First-principles data

BaMgCu2P2 [P-3m1], +1% biaxial strain in the (11-20) plane
functional: HSE
strain energy: 1.740 meV/atom
half-trace of the in-plane stress tensor (compression negative): 1.449 GPa

Cs2CdS2 [Ibam], +0.8% biaxial strain parallel to (010)
functional: MS1
strain energy: 0.371 meV/atom
half-trace of the in-plane stress tensor (compression negative): 0.294 GPa

zincblende beryllium selenide, +0.5% biaxial strain parallel to (001)
functional: r2SCAN+rVV10
strain energy: 0.358 meV/atom
half-trace of the in-plane stress tensor (compression negative): 0.720 GPa

Pt8NiPd [P4/m], -0.8% biaxial strain parallel to (001)
functional: HSEsol
remark: doubtful
strain energy: 1.864 meV/atom
half-trace of the in-plane stress tensor (compression negative): -2.469 GPa